Formula, Symmetry, Case, Theory, Result
VW3O8, "Immm, no. 71", -, HSE06, calculated energy gap 0.0 eV
C15H15N3O2, P-1, at 3 GPa, rVV10, longest center-to-vertex distance in the H coordination polyhedron 1.101 Å; relative change in volume ΔV/V_0 -12.80 %